## Sr3In11 (C2/m)
PBEsol results
N(E) within ~0.4 eV of EF: 0.389 states/eV per atom

## WVS3Se (Imm2), neutral selenium-on-tungsten antisite (Se_W), simulation box of 24 atoms
PBEsol+DMFT results
largest local d moment surviving at long times in the paramagnet: 0.507 μ_B
max. instantaneous d moment: 1.840 μ_B

## Y2PdAg (P4/mmm)
HISS results
theoretical electronic band gap: 0.00 eV

## W3MoSe7Te (Pm), neutral W vacancy (site 3 of 3), 24-atom cell, from the pure elements
r2SCAN+D3(BJ)-ATM results
formation energy E_f: 4.64 eV

## Co3CuAl4 (P4/mmm), germanium replacing aluminum (GeAl) (13-fold site), 1 out of 16
HSE06 results
remark: doubtful: the cells may be in different spin or electronic states, so their differences needn't come from the stated change
N(E) within ~0.4 eV of EF: 0.253 states/eV per atom
total spin magnetic moment of the cell: 8.625 μ_B

## VIrAl2 (Fm-3m)
PBEsol+DMFT results
largest local d moment surviving at long times in the paramagnet: 2.683 μ_B
max. instantaneous d moment: 3.014 μ_B

## ordered WS1.5Se0.5 (P2_1/m), sheet, 2 layers thick
rev-vdW-DF2 results
valence band maximum below the vacuum level: 5.13 eV

## Al2SiSe (I-42d)
WC results
V/N: 23.8 Å3/atom

## Pb6STe5 (P-3m1)
PBEsol results
ΔEf: -0.39 eV per atom

## CaZnPb, (10-10) film, ca. 12 Å thick, outermost zinc exchanged for mercury
r²SCAN results
work function Φ: 4.31 eV

## TiO (P-62m)
HSE06 results
remark: doubtful: the average over energy may be far from the value at the Fermi level itself, and can even change the other way
N(E) within ~0.4 eV of EF: 0.076 states/eV per atom

## GaSn2Bi (I-42d)
PBEsol results
V/N: 33.4 Å3/atom

## ScWN3 (P2_1/m)
PET-MAD-S 1.6 (machine-learned potential) results
ΔEf: -1.17 eV per atom

## Cu3SbTe4 (I-42m)
r²SCAN results
N(E) within ~0.4 eV of EF: 0.356 states/eV per atom

## ordered Mg0.5Cd0.5Se (11-20) surface (R-3m), 3.9 Å thin film
PBEsol results
surface energy: 0.47 J/m²

## RhPdCuIn (F-43m), silver replacing rhodium (AgRh), 1 out of 8
WC results
N(E) within ~0.4 eV of EF: 0.327 states/eV per atom